With r2SCAN meta-GGA, we obtain for a (0001)-oriented alpha-quartz GeO2 surface (thickness t = 7.6 Å) an ionization potential (IP) of 8.60 eV.